DFT results

Crystal; Space group; Case; experiment; Theory; Remark; Result
orthorhombic GeTiO4; Cmmm; (100) facet, 9.6 Å thick film; -; SevenNet-0 (machine-learned potential); -; surface energy per unit area 0.60 J m-2
orthorhombic BN; Fmm2; 2D sheet, layer count 5; BN (hexagonal, P63/mmc): band gap 5.9 eV (monolayer, 298 K, approximate value); HSE06@PBE; -; calculated bandgap 4.87 eV
Nb8C5N; Cmmm; -; -; GGA-PBEsol; doubtful: it includes the strain energy of another functional's geometry; mixing enthalpy with respect to I4/mmm Nb4N3 and I4/mmm Nb4C3 2.998 meV/atom
rhombohedral CdHgSTe; R3m; antimony-for-tellurium substitution, 1/7 substitution; -; HSE; -; largest on-site spin moment 0.336 Bohr magnetons